Simulation summary

Within r2SCAN on r2SCAN+rVV10 geometries, a surface O atom (bonded to H and Si, and to Nb of the adsorbate; donating an H bond to O; 0.2 Å below the adsorbate-free surface's top heavy atom) beside intact adsorbed NbCl5 on α-cristobalite SiO₂(101) with 4.9 Q³ silanols/nm² (surface coverage 0.61 nm⁻²) is found to have a ground-state Bader charge of O of -1.49 e and a final-state Bader charge of O, including the core-hole charge of -0.93 e.

The reaction H2 → H* + H* on H/Ru(0001) (θ = 1 ML, fcc hollows) (A = 1.01 nm² per cell) was studied in RPBE//r2SCAN+rVV10 (remark: r2SCAN+rVV10 missed its lab check on barriers), where its activation barrier from the adsorbed state equals 1.05 eV and its ETS relative to the separated reactants equals 1.07 eV.

Within B3LYP-D4/C-PCM, the aqueous cleavage of the Si-Ge bond of SiH3-GeH3 (a cluster model of SiGe) by F⁻ (3 further explicit waters, etchant at 1 mol/L, associative path) (remark: this method missed its lab check; ωB97M-V's barriers for Ge and SiGe are far above those from measured etch rates) is found to have a Gibbs free energy rise ΔG (25 °C, between the two barrier-defining points of ωB97M-V) of 90.5 kJ mol⁻¹.

the P-4m2 phase of Si₃Ge in which boron substitutes for 12.5% of the germanium atoms (1.5×10²¹ dopants per cm³) (ordered alloy, periodic dopants in charge state q = 0, undoped lattice parameters from r2SCAN, w/o SOC) was studied in LAK on r2SCAN geometries (remark: not checked against measurements), where its hole Fermi energy (Ev − EF) with the acceptors replaced by host atoms and their holes compensated by jellium equals 0.420 eV.

Within LAK on r2SCAN geometries, a Zn atom (bonded to 4 O; 3.61 Å from the defect) at interstitial H (charge -1; as a hydroxyl; nearest metals Ga at 2.3 Å, In at 2.4 Å, In at 2.4 Å, Zn at 2.5 Å and Ga at 2.5 Å) in amorphous 2:2:1 indium-gallium-zinc oxide (remark: such values missed their lab check; a learned potential made the glass; it may ionize in a larger cell; metals trap two of the electrons, and in HSE06 such forms are almost never as stable as charge +1) is found to have a C_Q(⁶⁷Zn) of 12.3 MHz.

w-GaN:Sc with Sc at 41.7% of cation sites, located in every other (0001) cation plane (Ga₂₈Sc₂₀N₄₈ cell at zero stress, uniform ferroelectric switching through the h-BN-like structure) was studied in LDA (remark: the same calculation in r2SCAN+rVV10 missed its lab check; real films switch at far lower fields), where its intrinsic Ec from the steepest slope of the path (forward) equals 16.5 MV/cm and its intrinsic coercive field from the maximum slope of the switching path, backward equals 16.5 MV/cm.

Within r2SCAN+rVV10, acetic acid adsorbed on β-Si3N4(0001) with 6.0 NH2 and 6.0 NH per nm² (associative (non-dissociative) adsorption at 0.67 nm⁻²) (remark: not checked against measurements) is found to have an E_slab+ads − E_slab − E_ads,free of -0.76 eV.

Within transition-state theory on r2SCAN+rVV10, (cyclopentadienyl)tris(dimethylamido)hafnium adsorbed on a full inhibitor layer of acetylacetone (enol) (bound by Hacac → C5H7O2* + ½ H2; 2.7 per nm²) on clean W(110) (1.48 nm² supercell, gas pressure 10 Pa) (remark: not checked against measurements; with estimated vibrations) is found to have a log10 of the equilibrium fractional coverage by the intact molecule at 250 °C, ignoring reactions of -8.3.

Within HSE06, a Hf atom (bonded to 6 O at 1.92 to 2.63 Å; 1.7 Å into the amorphous HfO2 from the interface) in a stack of HfO₂ on SiO₂ (both amorphous) (remark: one small model of the interface) is found to have a ground-state intrinsic atomic orbital charge q_IAO of Hf of 1.60 e.

A La(Hf) center in ordered Hf₀.₅Zr₀.₅O₂ (Pc, no. 7) (polar orthorhombic phase, Hf and Zr in alternate (001) planes, charge +1, spin 1, about C1 symmetry, nucleus: O with 2 Hf at 2.14 to 2.20 Å, 1 Zr at 2.28 Å and 1 O at 2.31 Å, with the most spin) was studied in HSE06 (remark: a lower, rearranged state exists; the defect's images may have set the spin's place), where its a_iso(¹⁷O) equals -28.1 MHz, its ¹⁷O anisotropic hfi parameter (A∥ − a)/2 equals -48.0 MHz, its quadrupolar coupling constant χ of oxygen-17 equals -9.56 MHz, its ηQ equals 0.05, its net spin within the atom's Voronoi cell equals 0.608 electrons and its site-projected net spin of s character (PAW sphere) equals 0.011 electrons.

wurtzite GaN co-doped with Mg (16.7% of cation sites) and Si (16.7% of cation sites) ((0001) layer biaxially strained by -2%, one quasi-random Ga₃₂Mg₈Si₈N₄₈ structure, one polar domain) was studied in r2SCAN (remark: not checked against measurements), where its second-order elastic constant C11 equals 376 GPa, its second-order elastic constant C12 equals 156 GPa, its second-order elastic constant C13 equals 102 GPa, its second-order elastic constant C33 equals 398 GPa and its second-order elastic constant C44 equals 90 GPa.

monoclinic (P21/c) ZrO2 with Ge on 12.5% of the cation sites, with the dopants filling adjacent cation planes in turn, normal to the polar phase's a axis (stress-free, Zr28Ge4O64 cell) was studied in LDA, where its mean strain-clamped static permittivity, electronic plus ionic equals 19.8, its minimum principal value of the static relative permittivity tensor at fixed strain equals 16.3, its intermediate principal value of the clamped static dielectric tensor equals 20.5 and its largest principal low-frequency dielectric constant, clamped (fixed strain) equals 22.6.

cubic Laves phase HfMo₂ (no grain boundaries, completely diffuse surface scattering, orientation average) was studied in RPBE + a Boltzmann size-effect model (remark: not checked against measurements; its bulk resistivity comes from a calculation that missed its lab check), where its thin-film resistivity at 295 K and 5 nm thickness equals 24.3 μΩ cm, its thin-film resistivity at 295 K and 10 nm thickness equals 18.7 μΩ cm, its thin-film resistivity at 295 K and 20 nm thickness equals 15.6 μΩ cm and its thin-film resistivity at 295 K and 50 nm thickness equals 13.8 μΩ cm.

Within transition-state theory on rev-vdW-DF2//r2SCAN+rVV10, HfI4 adsorbed on a full inhibitor layer of acetylacetone (enol) (bound by Hacac → C5H7O2* + ½ H2; 2.7 per nm²) on clean Cu(111) (1.48 nm² supercell, gas pressure 10 Pa) (remark: not checked against measurements; it binds more strongly between the inhibitors; with estimated vibrations) is found to have a log10 of the equilibrium fractional coverage by the intact molecule at 250 °C, ignoring reactions of -10.8.

Within r2SCAN + Landauer transport, Si substituting for Al at the Σ11 (113)[1-10] symmetric tilt grain boundary in L12 Al3Sc (solute coverage of 1.81 nm⁻²) (remark: this method missed its lab check on pure metals' clean boundaries; may not be converged) is found to have an added area-specific resistance vs. the undoped boundary of -0.010 fΩ m², a RA product of 1.73 fΩ m², a R̄ of 49.7 % and an area-normalized Landauer conductance of 0.2877 ×10¹⁵ S/m².

a V_O+2H complex in a-InGaZnO (In:Ga:Zn = 10:1:1) was studied in HISS (remark: a learned potential made the glass; not checked against measurements; in r2SCAN it would probably ionise first at some sites), where its standard deviation of the minimum single-jump activation energy across sites (H hopping among metals, charge 0) equals 0.33 eV.